Calculated properties

Compound  Case  Functional  Remark  Result
Hf(NEtMe)4 adsorbed on Si(100)-(2×1), with one NH2 and one H on each dimer, and every NH2 on the same side of the row  coverage 0.42 per nm², intact  HSE06-D3//r²SCAN+rVV10  not checked against measurements  adsorption energy E_ads (negative = exothermic) -0.97 eV
isolated neutral Mg–Nb atom pair  lowest-energy state found, separate α and β spatial orbitals  scalar-relativistic CCSD(T)  unlike r2SCAN's  N_α − N_β at R = 1.4 Å 1; N_α − N_β at R = 1.6 Å 1
the gas-phase dissociative electron attachment e⁻ + GaMe(SiMe3) → Ga(SiMe3)⁻ + CH3  -  B2GP-PLYP-D3(BJ)//ωB97X-D3(BJ)  not checked against measurements  0 K thermochemical limit for the reaction 1.32 eV
the gas-phase dissociative ionization e⁻ + Si(OH)2(OEt)2 → Si(OH)2(OEt) + OEt⁺ (rearranged) + 2 e⁻  -  B2GP-PLYP-D3(BJ)//ωB97X-D3(BJ)  not checked against measurements  0 K thermochemical limit for the reaction 11.57 eV
gas-phase electron-impact dissociative ionization PtOF2 + e⁻ → F⁺ + PtOF + 2e⁻  -  r²SCAN-D4//ωB97X-D3(BJ)  not checked against measurements; a ground state's spin is unsure  0 K thermochemical limit for the reaction 20.58 eV
substrate-free SnO2 film (tetragonal rutile, P42/mnm) with (100) orientation and 4 layers of cations  pristine surface  r²SCAN+rVV10  not checked against measurements  ⟨M–O⟩ bond length of 2-coordinated surface O atoms 2.00 Å; mean net Bader charge of surface O coordinated to 2 metal atoms -1.16 e; ⟨M–O⟩ bond length of 3-coordinated surface O atoms 2.10 Å; mean net Bader charge of surface O coordinated to 3 metal atoms -1.27 e
the gas-phase ion-pair formation e⁻ + CdH → Cd⁺ + H⁻ + e⁻  -  CCSD(T)//ωB97X-D3(BJ)  not checked against measurements  0 K thermochemical limit for the reaction 8.90 eV
bare, unpassivated (-111) surface of the monoclinic polymorph of ZrO2  Cl atom (bonded to Hf) of intact adsorbed HfCl4, coverage 0.75 × 10¹⁴ cm⁻²  r²SCAN on r²SCAN+rVV10 geometries  partly dissociated, with a bond stretched by over 18%  ground-state Bader charge of Cl -0.61 e; Q_Bader of Cl (final state, incl. core-hole charge) 0.10 e; core-hole-induced increase in the adsorbate's Bader electron count (overestimates CT) 0.25
one Ir atom on free-standing monolayer h-BN with a six-atom hole (one ring) whose 6 rim atoms each carry one H  -  r²SCAN+rVV10  not checked against measurements; the top is a crossing of two electronic states; a trap on the path costs more to leave; assumes that the spin changes freely; leaving the opening costs more  out-of-plane migration barrier through the layer from the landing site 0.01 eV
lutetium-doped wurtzite GaN (8.33% of cation sites)  (0001) film under -1% biaxial strain, one quasirandom Ga44Lu4N48 supercell, lowest of the unconstrained polarization-reversal paths found, 48 f.u. reversed  r²SCAN+rVV10  -  transition-state volume per cation 23.55 Å^3; (c/a)_TS 1.677; calculated bandgap energy (at the transition state) 2.3 eV
bixbyite indium oxide  pair made of C replacing O and C replacing O, charge state +2  r2SCAN meta-GGA  such values missed their lab check, which had only other elements  initial-state shift in In 3d core-electron binding energy (ΔCEBE) from its perfect-crystal value, for a single atom 2.2 Å from the defect center 1.27 eV; initial-state In 3d core-level binding-energy shift relative to the perfect crystal, averaged over 2 atoms 2.8 Å from the defect center 0.89 eV; initial-state In 3d core-level binding-energy shift relative to the perfect crystal, averaged over 2 atoms 2.9 Å from the defect center 0.92 eV; initial-state In 3d core-level binding-energy shift relative to the perfect crystal, averaged over 2 atoms 3.8 Å from the defect center 0.95 eV
hydroxylated α-cristobalite SiO2(101) (single silanols, 4.9 OH/nm²)  P atom (bonded to 5 F, and to O of the surface) of intact adsorbed PF5, coverage 0.61 × 10¹⁴ cm⁻²  HSE06 ΔSCF on r²SCAN+rVV10 geometries  its lab check passed, but had no case like this; at best metastable, as a reacted form is lower  P 2p3/2 binding energy (referenced to the vacuum level of the adsorbate-free surface, calibrated to one measured line) 142.81 eV
gaseous TiF(NH3)⁻  triplet, anion of: amminefluorotitanium  PBE0-D3(BJ)//ωB97X-D3(BJ)  the singlet is spin-contaminated, so the true gap is probably about twice this  triplet-to-singlet electronic energy change 0.43 eV
gaseous NSi2H6  name: disilylaminyl radical  B2GP-PLYP-D3(BJ)//ωB97X-D3(BJ)  -  EA (adiabatic) 2.94 eV
solid In(C7H11N2)(Me)2 (C7H11N2 has SMILES CN(C)Cc1ccc[n-]1)  molecular crystal, P21/c symmetry, primitive-cell Z = 4, hypothetical structure with the Al analogue as template  PBE0-D4//rev-vdW-DF2  the same calculation in rev-vdW-DF2 missed its lab check on differences between like compounds; the real compound may be bridged, and far less volatile  sublimation energy excluding zero-point and thermal contributions 96.5 kJ/mol; ΔH_sub(298 K) estimated as ΔE_static − 2RT 91.5 kJ/mol; change in D4 dispersion energy on sublimation (static, gas minus crystal) 88.4 kJ/mol
Ti(CH3CH(CH2)CH3)F3 adsorbed on Al-terminated γ-TiAl(110)  -  optB88-vdW//rev-vdW-DF2  the same calculation in rev-vdW-DF2 missed its lab check  formation energy referenced to solid Ti and gas-phase CH4, HF and H2 -4.56 eV